First-principles data

At the r2SCAN+U level, NiNaK2F6 (I4/mmm, tetragonal) shows a field gradient Vzz (K) of -0.43 ×10²¹ V/m², a field gradient's asymmetry (K) of 0.00, a quadrupole coupling size (K) of 0.621 MHz, a highest NQR line (K) of 0.311 MHz, a field gradient Vzz (Na) of 0.60 ×10²¹ V/m² and a field gradient's asymmetry (Na) of 0.00. At the r²SCAN level, Al4Fe5W (P4/mmm, tetragonal) shows an electrons per atom (filled shells, W 5d) of 5.0, a band centre from the Fermi level (filled shells, W 5d) of -2.64 eV, an electrons per atom (filled shells, Fe 3d) of 6.9, a band centre from the Fermi level (filled shells, Fe 3d) of -2.31 eV, an electrons per atom (filled shells, Al 3p) of 2.4 and a band centre from the Fermi level (filled shells, Al 3p) of -4.00 eV. According to r2SCAN+rVV10, the 121Sb Mössbauer effect in Sn2MnSbSe5 (Cmc2_1, orthorhombic) has an isomer shift against InSb (Sb) of -6.05 mm/s, a quadrupole coupling (Sb) of 3.58 mm/s, a field gradient Vzz (Sb) of -8.17 ×10²¹ V/m² and a field gradient's asymmetry (Sb) of 0.14. According to r²SCAN, InLaCa (P6_3/mmc, hexagonal) has an elastic constant (C11) of 79.1 GPa, an elastic constant (C12) of 36.1 GPa, an elastic constant (C13) of 11.2 GPa, an elastic constant (C33) of 86.3 GPa and an elastic constant (C44) of 26.4 GPa. At the r²SCAN level, BaRh4S8 (C2/m) shows an energy above hull of 0.0 meV/atom, a cohesive energy of 4.55 eV/atom and a density of 5.63 g/cm³. At the r²SCAN level, Ga4Au4Ba (P4_2/nmc, tetragonal) shows an electrons per atom (filled shells, Ba 5p) of 6.0, a band centre from the Fermi level (filled shells, Ba 5p) of -13.81 eV, an electrons per atom (filled shells, Au 5d) of 9.6, a band centre from the Fermi level (filled shells, Au 5d) of -5.07 eV, an electrons per atom (filled shells, Ga 4s) of 1.4 and a band centre from the Fermi level (filled shells, Ga 4s) of -6.31 eV. According to r2SCAN shifted to the HSE06 gap, InAcF6 (Fm-3m, cubic) has a refractive index at long wavelengths of 1.37, an electronic permittivity of 1.89, a refractive index at 589 nm of 1.38, a Abbe number of 86, an onset of direct absorption at 1 per μm of 8.62 eV and a calculated onset above band gap of 0.89 eV. According to r2SCAN+rVV10, ScInS3 (Cmc21) has an electron effective mass of 1.20 electron masses.